Simulation summary

- silver at the coherent Ir(111)//Ru(0001) interphase boundary, energetically preferred site, coverage of one solute per 0.77 nm², surface cells matched 1:1, misorientation 0°, Ru in-plane strains 0.5% and 0.5%: r²SCAN (remark: an idealized interface, with no sites tried inside the Ru) d$_{min}$(Ag-Ir) at the Ag solute 2.75 Å, Bader charge of the Ag solute 0.20 e, Voronoi atomic volume of segregated Ag 14.9 Å3